Computed values

rev-vdW-DF2 run on NpO₂F₂ in R3̄m, no. 166, two-dimensional crystal, 2 layers finished: cleavage energy = 0.16 J/m2
HISS run on CoPSe in P21/c, (100) surface, 16.6 Å film (remark: doubtful: it includes the strain energy of another functional's geometry) finished: surface energy = 0.68 J/m2
MS1 run on Mg₃NbIr₄ in P4/mmm, no. 123, Pb-for-Mg substitution (site 3 of 3), 1 in 12 (remark: doubtful: it includes the strain energy of another functional's geometry) finished: substitution energy = 1.51 eV
DFT (LDA) run on W₃CrB₄ (100) in Imm2, no. 44, 7.7 Å film (remark: doubtful: it includes the strain energy of another functional's geometry) finished: surface energy = 4.35 J/m2
EAM (force field) run on FeCo₂ in C2/m, no. 12 finished: volume = 11.3 Å³/atom
PBEsol+DMFT run on CoAlGe (100) in P4/nmm, no. 129, 9.7 Å film finished: largest lasting moment of a d shell in the paramagnet = 0.195 μB, largest instantaneous moment of a d shell = 1.362 μB, mass enhancement of the quasiparticles = 1.315
LDA+U+SOC run on NiGeO₃ in R3̄, no. 148 finished: largest spin moment on one atom = 1.762 μB, largest orbital moment on one atom, in size = 0.227 μB
r2SCAN+SOC run on Sc₂Te₃ in C2/m, no. 12 finished: density of states within about 0.2 eV of the Fermi level = 0.046 states/eV per atom
DFT-r2SCAN run on V2MoFe in Fm-3m, (110) surface, 8.3 Å film finished: surface energy = 3.09 J/m2
optB88-vdW run on Sc₂AlSi₂ in Immm, no. 71 finished: density of states within about 0.4 eV of the Fermi level = 0.473 states/eV per atom
optB88-vdW run on HfMoFe₄ in F4̄3m, no. 216 finished: density of states within about 0.4 eV of the Fermi level = 1.497 states/eV per atom, spin polarisation near the Fermi level = 0.36 %, largest spin moment on one atom = 1.614 μB
r2SCAN+rVV10 run on RuCo₆ (101̄1) in R3̄, no. 148, 12.4 Å film finished: density of states within about 0.2 eV of the Fermi level = 0.777 states/eV per atom, spin polarisation near the Fermi level = -61.28 %, largest spin moment on one atom = 2.174 μB
EV93 run on baddeleyite-type TiO₂ in P2₁/c, no. 14, Mg-for-Ti substitution, 1 in 8 (remark: doubtful: the moment doesn't fit the electron count, so bands are partly filled on this k-mesh) finished: net spin moment of the cell = 1.29 μB, largest spin moment on one atom = 0.524 μB
DFT-r2SCAN run on Y₅IrZn₄ (110) in P4/mmm, no. 123, 7.4 Å film finished: surface energy = 1.19 J/m2
DFT-HSE06 run on MnAsSe in P21/c finished: calculated band gap = 0.00 eV
r2SCAN+D3(BJ) run on RhNi₃Se₈ in P3̄m1, no. 164, two-dimensional crystal, 2 layers finished: cleavage energy = 0.68 J/m2
DFT-PBEsol run on Y₂Ni₂Al₃Ga in Cm, no. 8 finished: energy of formation = -0.67 eV/atom
DFT-r2SCAN run on Gd6BiO12 in R-3, neutral Cu interstitial, 38-atom cell, from the pure elements (remark: doubtful: the run may have ended in a false, metastable or unconverged electronic or spin state) finished: defect formation energy = -1.12 eV
HSEsol run on LiTl₂GaF₆ (112̄0) in P3̄m1, no. 164, 8.8 Å film finished: electron affinity = 2.15 eV
DFT (LDA) run on Y₄Ga₂O in I4/mmm, no. 139 finished: density of states within about 0.2 eV of the Fermi level = 0.533 states/eV per atom
DFT-r2SCAN run on Hf₆C₃N₂O in C2/m, no. 12 finished: volume = 12.1 Å³/atom
DFT (LDA) run on HfPtS₄ in C2/m, no. 12 finished: hole mass (harmonic mean over directions) = 0.494 m_e
DFT-PBEsol run on chalcopyrite AgGaTe₂, Co-for-Ga substitution, 1 in 8 finished: net spin moment of the cell = 2.001 μB, largest spin moment on one atom = 1.520 μB
DFT-HSE06 run on IrCo₂NiGa₄ (112̄0) in R3̄m, no. 166, 6.2 Å film finished: calculated band gap = 0.00 eV
DFT-r2SCAN run on BaSrMg₄ in F4̄3m, no. 216, neutral Sr vacancy, 24-atom cell finished: mean outward shift of the defect site's first shell of neighbours = 0.014 Å, largest shift of a host atom = 0.225 Å
DFT (LDA) run on NaHF₂ in Pnnm, no. 58, neutral F vacancy, 32-atom cell, from the pure elements (remark: doubtful: it includes the strain energy of another functional's geometry) finished: defect formation energy = 6.70 eV
DFT-r2SCAN run on Hf3TiIr12 in P4/mmm, neutral Hf vacancy (site 1 of 2), 32-atom cell finished: density of states within about 0.4 eV of the Fermi level = 0.768 states/eV per atom
DFT (LDA) run on ZrSiO4 in I41/amd, B substituting for Si, 1 in 8 finished: net spin moment of the cell = 1 μB, largest spin moment on one atom = 0.172 μB
DFT-r2SCAN run on TiIrCo₄ in F4̄3m, no. 216 (remark: doubtful) finished: net moment = 1.15 μB/atom
DFT-r2SCAN run on LaYSbTe in R3m, no. 160, neutral Y vacancy, 28-atom cell finished: mean outward shift of the defect site's first shell of neighbours = 0.032 Å, largest shift of a host atom = 0.053 Å
vdW-DF2 run on W2Ni5Pt in P-4m2, far pair (remark: doubtful: the average over energy may be far from the value at the Fermi level itself, and can even change the other way) finished: density of states within about 0.4 eV of the Fermi level = 0.421 states/eV per atom
DFT-r2SCAN run on Rb₂TeAt₆ (101) in I4/m, no. 87, 6.7 Å film finished: surface energy = 0.07 J/m2